Calculated properties

Calculations on Hg4Se3S [P-43m] with DFT-PBEsol yield a polycrystalline shear modulus in the Voigt-Reuss-Hill approximation of 14.27 GPa, a Hill Young's modulus E_H of 39.32 GPa, a Γ-point frequency of the computational cell's topmost phonon branch of 235.8 cm⁻¹, a mixing enthalpy with respect to F4̄3m HgS and F4̄3m HgSe of 3.558 meV atom⁻¹, a Voigt-Reuss-Hill Poisson ratio ν_VRH of 0.378 and a v_L (polycrystal) of 3.028 km/s.